Calculated properties

- Ba3Ga2Sn4 (space group C2/m): r2SCAN meta-GGA interband ε2 (3 eV) 18, interband ε2 (5 eV) 5.6
- Zr₆NiRu₅ intermetallic (space group Immm, orthorhombic): r2SCAN meta-GGA field gradient Vzz (Ni) -1.12 ×10²¹ V/m², field gradient's asymmetry (Ni) 0.02, quadrupole coupling size (Ni) 4.40 MHz, highest NQR line (Ni) 2.20 MHz
- Bi₆GeSe₁₀ (space group R3̄m, rhombohedral): r2SCAN+rVV10 shear modulus 21.9 GPa, Young's modulus 54.6 GPa, Poisson ratio 0.24, density 7.33 g/cm³, hydrostatic bulk modulus 32.7 GPa, universal anisotropy index 1.5
- Li₄PoO₄ (space group Cmcm, orthorhombic): r2SCAN meta-GGA distance to the next valence band 0.62 eV
- barium titanium telluride Ba₂TiTe₄ (space group P2₁/m, monoclinic): r2SCAN+rVV10 shifted to the HSE06 gap calculated onset above band gap 0.10 eV, onset of direct absorption at 10 per μm 2.26 eV, direct absorption at 589 nm 5.7 per μm, efficiency of an ideal solar cell 0.5 μm thick by direct absorption 22.8 %
- Y₄ScAg intermetallic (space group P4/mmm, tetragonal): r2SCAN meta-GGA absorption of a small sphere in water (400 to 700 nm) 21 μm²/μm³, absorption of a small sphere in water (700 to 1350 nm) 7.0 μm²/μm³
- TiGa3 (space group I4/mmm): r2SCAN meta-GGA interband ε2 (3 eV) 23, interband ε2 (5 eV) 15
- strontium zinc vanadium fluoride SrZnVF₆ (space group P312, trigonal): r2SCAN+U electron effective mass 0.57 electron masses